DFT results

At the DFT-r2SCAN level, MoSi [P2_13] shows a computed electronic band gap of 0.00 eV.
According to r²SCAN+U, Cs2AcPuO6 [Fm-3m] has a computed electronic band gap of 2.05 eV.
At the DFT-HSE06 level, MgZnSe2 [P-4m2] shows a computed electronic band gap of 2.94 eV.
According to DFT-HSE06, FeB-type zirconium monosilicide has a computed electronic band gap of 0.00 eV. When it is measured, the band gap is 0 eV (B27, metallic, no gap).